At the PET-MAD (on structures that it relaxed, not DFT) level, the (110) tetragonal ZrPtAu surface (I4mm) shows a barrier to splitting gaseous H2 by a learned potential, which relaxed the structures of 0.03 eV and a barrier to splitting adsorbed H2 by a learned potential, which relaxed the structures of 0.40 eV. At the PET-MAD (on structures that it relaxed, not DFT) level, the (001) tetragonal ZrGeSb surface (P4/nmm) shows a barrier to splitting gaseous H2 by a learned potential, which relaxed the structures of 0.98 eV. At the PET-MAD (on structures that it relaxed, not DFT) level, the (001) tetragonal YRh2Ge2 surface (I4/mmm) shows a barrier to splitting gaseous H2 by a learned potential, which relaxed the structures of 0.46 eV. At the PET-MAD, on structures that it relaxed and DFT didn't level, the (110) cubic BaPtSi surface (P213) (remark: on (110), nearest to Ba and Si) shows a barrier to splitting gaseous H2 by a learned potential, which relaxed the structures of 0.33 eV, a transition-state energy for splitting H2 by a learned potential, which relaxed the structures of 0.33 eV and an energy of H2's fragments side by side by a learned potential, which relaxed the structures of -0.20 eV. At the PET-MAD, on structures that it relaxed and DFT didn't level, the (100) monoclinic Fe3AsP2 surface (P21/c) (remark: on (100), nearest to Fe) shows a barrier to splitting gaseous H2 by a learned potential, which relaxed the structures of 0.01 eV and an energy of H2's fragments side by side by a learned potential, which relaxed the structures of 0.01 eV. According to PET-MAD (on structures that it relaxed, not DFT), the (112) tetragonal LaCu2Sn2 surface (P4/nmm) has a barrier to splitting gaseous H2 by a learned potential, which relaxed the structures of 0.07 eV and a barrier to splitting adsorbed H2 by a learned potential, which relaxed the structures of 0.18 eV. According to PET-MAD, on structures that it relaxed and DFT didn't, the (0001) hexagonal TiAuAl surface (P63/mmc) (remark: on (0001), nearest to Au and Ti) has a barrier to splitting gaseous H2 by a learned potential, which relaxed the structures of 0.16 eV, a barrier to splitting adsorbed H2 by a learned potential, which relaxed the structures of 0.51 eV and a transition-state energy for splitting H2 by a learned potential, which relaxed the structures of 0.16 eV. According to PET-MAD (on structures that it relaxed, not DFT), the (121) orthorhombic Sc3Cu4Ge4 surface (Immm) has a barrier to splitting gaseous H2 by a learned potential, which relaxed the structures of 0.31 eV and a barrier to splitting adsorbed H2 by a learned potential, which relaxed the structures of 0.54 eV. At the PET-MAD (on structures that it relaxed, not DFT) level, the (0001) surface of Zr2Sn2C (R-3m) shows a barrier to splitting gaseous H2 by a learned potential, which relaxed the structures of 0.62 eV and a barrier to splitting adsorbed H2 by a learned potential, which relaxed the structures of 0.85 eV. According to PET-MAD (on structures that it relaxed, not DFT), the (110) tetragonal ZrAgAu surface (I4mm) has a barrier to splitting gaseous H2 by a learned potential, which relaxed the structures of 0.03 eV and a barrier to splitting adsorbed H2 by a learned potential, which relaxed the structures of 0.44 eV. According to PET-MAD, on structures that it relaxed and DFT didn't, the (0001) hexagonal Mg2NiSi surface (P63/mmc) (remark: on (0001), nearest to Mg and Ni) has a barrier to splitting gaseous H2 by a learned potential, which relaxed the structures of 0.77 eV, a transition-state energy for splitting H2 by a learned potential, which relaxed the structures of 0.77 eV and an energy of H2's fragments side by side by a learned potential, which relaxed the structures of 0.06 eV. At the PET-MAD (on structures that it relaxed, not DFT) level, the (111) cubic NiAlSi surface (F-43m) shows a barrier to splitting gaseous H2 by a learned potential, which relaxed the structures of 0.50 eV. According to PET-MAD (on structures that it relaxed, not DFT), the (10-14) rhombohedral NbVIn2C surface (R3m) has a barrier to splitting gaseous H2 by a learned potential, which relaxed the structures of 0.00 eV and a barrier to splitting adsorbed H2 by a learned potential, which relaxed the structures of 0.25 eV.